First-principles data

According to DD-PBE0 on HSE06 geometries, the B_Ga-H_i associate in ZB GaAs (S = 1/2 center, net charge 0, symmetry ~C3v) has a spin population summed over all As atoms of 0.66 electrons, a spin population summed over all B atoms of 0.11 electrons, a spin population summed over all Ga atoms of 0.11 electrons and a spin population summed over all H atoms of 0.12 electrons.